First-principles data

At the r²SCAN level, the Cd_Sb defect in Sc4BiSb2 (#122) (1 out of 8) shows a substitution energy of 2.04 eV.

At the GGA-PBEsol level, the Mg_W defect in orthorhombic WO3 (#60) (1 out of 8) (remark: doubtful) shows a substitution energy of 8.30 eV.